Calculated properties

Calculations on a surface Si atom (bonded to 3 N, and to O of the adsorbate; 3.8 Å below the adsorbate-free surface's top heavy atom; one of 2 alike) beside adsorbed atomic O on amorphous Si3N4 with 4.3 F and 4.3 NH per nm² (coverage 0.86 per nm²) with r2SCAN+rVV10 (remark: one small patch, and a learned potential made the glass; the surface is metastable, as it has a lower form; a bond of the surface opens) yield a shortest bond length Si-N of 1.66 Å, a longest bond length Si-N of 1.72 Å and a bond length Si-O (to the adsorbate) of 1.61 Å.